Calculated properties

Crystal, Space group, Functional, Electron work function [eV]
(0001) Zr3HfN2 surface, P-3m1, DFT-r2SCAN, 4.36